Calculated properties

When ilmenite-type KSbO3 (+2.25% shear deformation between [0001] and [11-20]) is calculated with HSE06+D3(BJ)-ATM, the theoretical lowest direct bandgap is 4.399 eV. We ran DFT (PBE) on zinc-blende ZnS (space group F-43m) and found that its theoretical lowest direct bandgap is 2.235 eV. In experiments on ZnS (F-43m), the band gap is 3.66 eV (zincblende, 300 K).